formula	symmetry	method	shear modulus [GPa]	Young's modulus [GPa]	experiment
wulfenite (PbMoO4)	I41/a	r2SCAN+U	26	70	shear modulus = 24 GPa, Young's modulus = 66 GPa
LiIrPd3Zn3 intermetallic	Cmme, no. 67	DFT (r2SCAN)	66	174	-
Al35P36H3	P3m1, no. 156	DFT (r2SCAN)	47	120	-
potassium magnesium hafnium telluride K2MgHfTe4	P2/m, no. 10	r2SCAN+rVV10	20	50	-
LaYCdSe4	Imma	r2SCAN+rVV10	17	46	-
lutetium scandium nitride LuScN2	R-3m, no. 166	DFT (r2SCAN)	158	375	-
rubidium technetium oxide Rb2TcO4	I4/mmm, no. 139	DFT (r2SCAN)	32	82	-
BaB6O10	P2_13, no. 198	DFT (r2SCAN)	40	95	-
nickel gallium telluride Ni6GaTe2	Cmmm, no. 65	DFT (r2SCAN)	50	131	-
CuAl2O3(OH)	P2_1/m, no. 11	r2SCAN+D4	79	204	-
tantalum rhenium germanide Ta2ReGe	P4/nmm, no. 129	DFT (r2SCAN)	119	301	-
TmLu3Al8	R3m	DFT (r2SCAN)	73	172	-
CsPd15BS2	P1	DFT (r2SCAN)	26	69	-
GdY17FeGa5O36	Cm, no. 8	DFT (r2SCAN)	67	175	-
BaRh4Al4 intermetallic	P4/nmm, no. 129	r2SCAN+rVV10	45	108	-
cesium lutetium oxide CsLuO2	I-42d, no. 122	DFT (r2SCAN)	16	44	-